First-principles data

| formula | space group | system | experimental value | functional | remark | result |
|---|---|---|---|---|---|---|
| CdI2-type FeBr2 | - | spins up-up-down | - | rVV10+SOC | doubtful: the run may have ended in a false, metastable or unconverged electronic or spin state | average DOS within approximately ±0.4 eV of the Fermi level 1.236 states/eV per atom; energy relative to the FM-initialized state 101.2 meV per Fe atom |
| MnAu9Cu2 | P4/mmm | at 15 GPa | - | DFT (r2SCAN) | - | average DOS within approximately ±0.4 eV of the Fermi level 0.309 states/eV per atom; spin polarization near E_F -21.10 %; largest on-site spin moment 4.227 μB |
| BaFeNiP2O8 | #146 | - | - | DFT (r2SCAN) | - | average DOS within approximately ±0.4 eV of the Fermi level 0.346 states/eV per atom; spin polarization near E_F -100 %; largest on-site spin moment 3.677 μB |
| Mg2In3MnS8 | #166 | - | - | MGGAC | - | average DOS within approximately ±0.4 eV of the Fermi level 0.148 states/eV per atom; spin polarization near E_F 99.86 %; largest on-site spin moment 4.056 μB |
| Ti3W3Al2C4 | #156 | +1.6% uniaxial strain along [0001], other dimensions held | - | DFT (LDA) | - | average DOS within approximately ±0.4 eV of the Fermi level 0.383 states/eV per atom; energy relative to the unstrained structure 3.656 meV/atom; longitudinal stress in uniaxial tension (+) or compression (−) 6.128 GPa |
| La4FeCuCo2Ge8 | Cm | at 5 GPa | - | DFT-PBEsol | - | average DOS within approximately ±0.4 eV of the Fermi level 0.564 states/eV per atom |
| Pb3Mn5S8 | P3m1 | - | - | DFT-PBEsol | not the ground state | average DOS within approximately ±0.4 eV of the Fermi level 0.377 states/eV per atom; spin polarization near E_F -26.02 %; largest on-site spin moment 4.275 μB |
| Ta2NbMo3 | #123 | - | - | DFT (LDA) | - | average DOS within approximately ±0.4 eV of the Fermi level 0.751 states/eV per atom |
| NbSe2 | #194 | -1.5% uniaxial strain along [1-100] | - | r2SCAN+D3(BJ) | - | average DOS within approximately ±0.4 eV of the Fermi level 0.590 states/eV per atom; energy relative to the unstrained structure 1.991 meV/atom; longitudinal stress in uniaxial tension (+) or compression (−) -1.975 GPa |
| InSnCu2 | #187 | - | - | DFT (LDA) | - | average DOS within approximately ±0.4 eV of the Fermi level 0.326 states/eV per atom |
| Sc6TeO4 | #12 | - | - | DFT (r2SCAN) | - | average DOS within approximately ±0.4 eV of the Fermi level 0.386 states/eV per atom |
| Ca2LaYGa4Si4 | C2/m | on the lattice of Ca2LaYAl4Si4 | - | WC | - | average DOS within approximately ±0.4 eV of the Fermi level 0.401 states/eV per atom |
| Mn7Pd9 | #139 | at 12 GPa | - | BEEF-vdW | not the ground state | average DOS within approximately ±0.4 eV of the Fermi level 0.445 states/eV per atom; spin polarization near E_F -30.81 %; largest on-site spin moment 3.935 μB |
| UTcC2 | Pnma | - | - | revTPSS | - | average DOS within approximately ±0.4 eV of the Fermi level 1.198 states/eV per atom |
| SnPbSi6C4Ge4 | #38 | - | - | OFR2 | - | average DOS within approximately ±0.4 eV of the Fermi level 0.243 states/eV per atom |
| Ti3Ru4Ge4 | #71 | on the lattice of Hf3Ru4Ge4 | - | DFT-PBEsol | - | average DOS within approximately ±0.4 eV of the Fermi level 0.859 states/eV per atom |
| V3HfSSe7 | #8 | - | - | r2SCAN+rVV10 | - | average DOS within approximately ±0.4 eV of the Fermi level 0.450 states/eV per atom; spin polarization near E_F 74.00 %; largest on-site spin moment 1.423 μB |
| CuSn3O4 | P4mm | - | - | vdW-DF | - | average DOS within approximately ±0.4 eV of the Fermi level 0.225 states/eV per atom |
| CrTe2 | #12 | spins 120° spiral | - | WC | - | average DOS within approximately ±0.4 eV of the Fermi level 0.578 states/eV per atom; largest on-site spin moment 2.604 μB |
| ZrMn6GaSi5 | #187 | - | - | PBEsol+SOC | - | average DOS within approximately ±0.4 eV of the Fermi level 0.741 states/eV per atom; largest on-site spin moment 1.767 μB; magnitude of the largest atomic orbital magnetic moment 0.022 μB |
| CrPt2Cd | #123 | on the lattice of CrPt2Ag | - | DFT-PBEsol | - | average DOS within approximately ±0.4 eV of the Fermi level 0.658 states/eV per atom; Hill shear modulus 94.04 GPa; E_Hill 247.7 GPa; largest on-site spin moment 1.865 μB; Hill-averaged Poisson ratio 0.317; longitudinal wave velocity of the polycrystalline aggregate 4.716 km s⁻¹ |
| V4SiSe8 | #216 | - | - | optB86b-vdW | - | average DOS within approximately ±0.4 eV of the Fermi level 0.656 states/eV per atom; spin polarization near E_F 32.99 %; largest on-site spin moment 1.629 μB |
| Y6As2SbBi3 | #12 | at 2 GPa | - | vdW-DF2 | - | average DOS within approximately ±0.4 eV of the Fermi level 0.159 states/eV per atom |
| RuCu3Al8 | #21 | - | - | DFT (r2SCAN) | - | average DOS within approximately ±0.4 eV of the Fermi level 0.374 states/eV per atom |
| Ta5MoSi8 | Amm2 | - | - | AM05 | - | average DOS within approximately ±0.4 eV of the Fermi level 0.407 states/eV per atom |
| Ti8NiCu3 | P4/mmm | - | - | r2SCAN+rVV10 | - | average DOS within approximately ±0.4 eV of the Fermi level 0.671 states/eV per atom |
| Ta3FeCo7Sn | #160 | at 12 GPa | - | DFT-PBEsol | - | average DOS within approximately ±0.4 eV of the Fermi level 1.231 states/eV per atom; spin polarization near E_F -17.88 %; largest on-site spin moment 1.359 μB |
| Hf4TiNbN6 | P3m1 | +5.4% shear strain between [0001] and [1-100] | - | DFT (r2SCAN) | - | average DOS within approximately ±0.4 eV of the Fermi level 0.327 states/eV per atom; energy relative to the unstrained structure 22.13 meV/atom; shear stress 11.90 GPa |
| Rh3Ni3Ru2Al8 | #123 | P4/mmm order with 50% unlike pairs | - | r2SCAN+rVV10 | - | average DOS within approximately ±0.4 eV of the Fermi level 0.324 states/eV per atom |
| Ge2SbTe2Se | #6 | - | - | hybrid DFT (HSE06) | - | average DOS within approximately ±0.4 eV of the Fermi level 0.186 states/eV per atom |
| MnZn | P4/mmm | spins up-up-down | Mn0.50Zn0.50 (alloy, β1, CsCl type, Pm-3m): ordered moment = 3.4 μB (for Mn, canted, total Mn moment, neutron diffraction) | mBEEF | - | average DOS within approximately ±0.4 eV of the Fermi level 0.764 states/eV per atom; spin polarization near E_F -32.09 %; largest on-site spin moment 4.026 μB |
| RhSn4 | P3121 | - | - | DFT-PBEsol | - | average DOS within approximately ±0.4 eV of the Fermi level 0.334 states/eV per atom |